Computed values

GaB₄P₄Sb [I4̄, #82], silicon substitutional on phosphorus, site fraction 1/16 by PBEsol -> energy of substitution 1.50 eV
GaMg₂Y₃ [C2/m, #12] by SevenNet-l3i5 (machine-learned potential) -> GH 17.81 GPa, Hill Young's modulus EH 47.54 GPa, elastic constant C11 78.73 GPa, elastic constant C12 38.54 GPa, elastic constant C13 27.27 GPa, elastic constant C33 88.68 GPa